{"compound": "orthorhombic MgY2Rh2", "space_group": "Immm", "system": "pressure: 6 GPa", "method": "DFT (PBEsol)", "mean atomic volume [A^3/atom]": 19}